{"formula": "Cs2P3", "sg": "Fmmm", "xc": "HSE06", "computed band gap [eV]": 1.49}
{"formula": "hexagonal Pb3Zr5Se", "sg": "P63/mcm", "case": "S atom occupying a Se lattice site (S_Se), 1 out of 4", "xc": "PBEsol", "substitution energy [eV]": -0.87}
{"formula": "La2RhPtP2", "sg": "P-6m2", "case": "(11-20) surface, 8.3 Å film", "xc": "GAM", "remark": "doubtful: it includes the strain energy of another functional's geometry", "surface energy [J/m²]": 1.00}
{"formula": "TiPtAu", "sg": "P4/nmm", "case": "(100) surface, 10.1 Å film", "xc": "r2SCAN", "surface energy [J/m²]": 2.24}
{"formula": "Hf3Zr3GaBi2", "sg": "P-62m", "xc": "r2SCAN", "density of states within about 0.4 eV of the Fermi level [states/eV per atom]": 0.388}
{"formula": "(11-20)-oriented rhombohedral Sn2Ge3SeTe4 surface", "sg": "R3m", "case": "t_film = 6.4 Å", "xc": "rev-vdW-DF2", "ionization potential [eV]": 4.99}
{"formula": "monoclinic FeTeS", "sg": "P2/m", "xc": "r2SCAN", "lattice constant a [Å]": 5.111, "lattice constant b [Å]": 3.596, "lattice constant c [Å]": 5.900, "density [g/cm³]": 6.664, "mean distance to the nearest neighbour [Å]": 2.342, "mean distance from Te to its 4 nearest neighbours [Å]": 2.573}
{"formula": "triclinic AlGa6InSb8", "sg": "P1", "case": "neutral missing Sb atom (v_Sb) (site 7 of 8), relative to the pure elements, supercell of 32 atoms", "xc": "LDA", "remark": "doubtful: it includes the strain energy of another functional's geometry", "defect formation energy [eV]": 3.11}